DFT results

compound  space group  case  functional  N K-edge E0 (first inflection, FCH) [eV]  photon energy of the first N K-edge NEXAFS peak (FCH) [eV]  cross-section σ at the first nitrogen K-edge NEXAFS peak with a full 1s hole [Mb]  N K-edge XANES main peak position with a full core hole [eV]
Zr26N27  Fm-3m  element: N, hole: whole  r2SCAN, with a whole hole  397.4  400.0  1.426  400.0